DFT results

Crystal & Symmetry & Theory & Remark & Pugh's ductility index (B/G) & Speed of longitudinal sound waves [km/s] & Transverse elastic wave velocity vt [km/s] & Debye-averaged speed of sound [km/s] & ΘD [K] & Minimum phonon thermal conductivity [W/(m K)] \\
\hline
Ba5Ge4 & C2/m & r²SCAN & metallic, and in good metals electrons carry most of the heat & 1.61 & 3.14 & 1.83 & 2.03 & 185 & 0.35 \\
Zn4VTi3 & Pmmm, #47 & r²SCAN & metallic, and in good metals electrons carry most of the heat & 1.72 & 5.67 & 3.25 & 3.61 & 436 & 1.1 \\
Zn12Ca & I4/mmm, #139 & r²SCAN & metallic, and in good metals electrons carry most of the heat & 1.74 & 4.59 & 2.62 & 2.91 & 349 & 0.89 \\
GaRhCa4 & C2/c, #15 & r²SCAN & metallic, and in good metals electrons carry most of the heat & 2.32 & 3.86 & 2.02 & 2.26 & 220 & 0.47 \\
Al3GaCu12 & P4/mmm, #123 & r²SCAN & metallic, and in good metals electrons carry most of the heat & 3.11 & 5.25 & 2.49 & 2.80 & 363 & 1.1 \\
TeSe2 & P-3m1 & r2SCAN+rVV10 & - & 1.62 & 3.12 & 1.81 & 2.01 & 199 & 0.41 \\
Ce2O3 & Ia-3, #206 & r2SCAN+U & - & 2.71 & 5.43 & 2.70 & 3.03 & 346 & 0.89 \\
Ni15Ca5B4 & P63/mmc, #194 & r²SCAN & metallic, and in good metals electrons carry most of the heat & 2.05 & 5.93 & 3.22 & 3.59 & 459 & 1.3 \\
ZnCa2As2 & Cmc21, #36 & r²SCAN & - & 1.56 & 4.83 & 2.84 & 3.15 & 326 & 0.71 \\
Y2Si3O3N4 melilite & - & r²SCAN & - & 1.68 & 8.44 & 4.86 & 5.40 & 707 & 2.0 \\
Ba3SbP & Cmmm & r2SCAN+rVV10 & - & 2.36 & 3.17 & 1.65 & 1.85 & 159 & 0.30 \\
MoV2Ti6 & P-1, #2 & r²SCAN & metallic, and in good metals electrons carry most of the heat & 2.56 & 5.75 & 2.92 & 3.27 & 383 & 1.0 \\
In5Ti2 & P4/mbm, #127 & r²SCAN & metallic, and in good metals electrons carry most of the heat & 1.61 & 4.45 & 2.60 & 2.88 & 308 & 0.69 \\
SnSiO3 & R-3, #148 & r2SCAN+rVV10 & - & 1.20 & 4.86 & 3.06 & 3.36 & 423 & 1.1 \\
GaLa3Br3 & Pm-3m, #221 & r2SCAN+rVV10 & metallic, and in good metals electrons carry most of the heat & 1.84 & 3.98 & 2.23 & 2.48 & 232 & 0.46 \\
wurtz-stannite CdAg2GeS4 & - & r²SCAN & - & 3.74 & 4.09 & 1.81 & 2.05 & 214 & 0.53 \\
Ag2Y2Te3S & Cm, #8 & r2SCAN+rVV10 & - & 2.15 & 3.74 & 2.00 & 2.24 & 222 & 0.48 \\
Al5CuPtBa & Imm2, #44 & r²SCAN & metallic, and in good metals electrons carry most of the heat & 1.39 & 5.19 & 3.14 & 3.47 & 385 & 0.89 \\
NiMg3Sr & Pm-3m, #221 & r²SCAN & metallic, and in good metals electrons carry most of the heat & 1.91 & 4.81 & 2.67 & 2.97 & 304 & 0.67 \\
AlIn3Sc2 & Cmmm, #65 & r²SCAN & metallic, and in good metals electrons carry most of the heat & 1.56 & 4.74 & 2.79 & 3.09 & 332 & 0.75 \\
Ga2AgY6 & Immm, #71 & r²SCAN & metallic, and in good metals electrons carry most of the heat & 1.55 & 4.42 & 2.60 & 2.89 & 286 & 0.59 \\
CrRuO4 & I41md & r2SCAN+U & - & 2.49 & 7.65 & 3.92 & 4.39 & 601 & 1.8 \\
Al7Sr2 & P-3m1, #164 & r²SCAN & metallic, and in good metals electrons carry most of the heat & 1.49 & 5.91 & 3.52 & 3.90 & 415 & 0.92 \\
Nb10Ti & C2/m, #12 & r²SCAN & metallic, and in good metals electrons carry most of the heat & 6.76 & 4.94 & 1.74 & 1.97 & 225 & 0.68 \\
MgEr2 & I4/mmm, #139 & r²SCAN & metallic, and in good metals electrons carry most of the heat & 1.75 & 3.34 & 1.90 & 2.11 & 206 & 0.43 \\
FeTh2Se5 & C2/c & r²SCAN & - & 2.54 & 3.86 & 1.96 & 2.20 & 225 & 0.51 \\
C4H6FKN2O6S & P-1 & r2SCAN+rVV10 & - & 2.56 & 4.05 & 2.05 & 2.30 & 317 & 0.97 \\
C20H28N4NiO14 & P-1, #2 & r2SCAN+rVV10 & - & 2.15 & 4.82 & 2.58 & 2.88 & 420 & 1.3 \\
WLaO4Cl & Pnma, #62 & r²SCAN & - & 2.99 & 4.18 & 2.01 & 2.26 & 267 & 0.72 \\
BiIn2Mg9 & P4/mmm, #123 & r²SCAN & metallic, and in good metals electrons carry most of the heat & 2.10 & 4.25 & 2.29 & 2.56 & 268 & 0.61 \\
In2Zr3OF12 & R-3m & r²SCAN & - & 2.08 & 4.53 & 2.45 & 2.73 & 335 & 0.89 \\
InNi2GeO6 & P1, #1 & r2SCAN+U & - & 2.33 & 6.94 & 3.62 & 4.05 & 556 & 1.7 \\